DFT results

When the reaction O-Ti(NMe2)3* + H2O → O-Ti(NMe2)2(OH)* + HNMe2 (co-reactant's ligand exchange; following O-H* + Ti(NMe2)4 → O-Ti(NMe2)3* + HNMe2; the grafted Ti is bonded to two O of the surface) on amorphous InGaZnO4 with 6.9 OH per nm² (1.16 nm² cell) is calculated with transition-state theory on r2SCAN+rVV10 (remark: this method missed its lab check on barriers; a higher saddle may lie on the way; one patch of a glass that a learned potential made; the products lie above the transition state), the log10(k/s⁻¹) from the adsorbed state at 400 °C is 7.3.